Simulation summary

| Compound | Symmetry | Method | m_h* (harmonic average over directions) [m0] | Hill shear modulus [GPa] | E_VRH [GPa] | Poisson's ratio ν_H in the Hill approximation | Longitudinal acoustic velocity (polycrystalline average) [km/s] |
|---|---|---|---|---|---|---|---|
| Ba4AsSe2Cl | P2/m | PBEsol | 0.382 | 20.43 | 51.46 | 0.260 | 3.600 |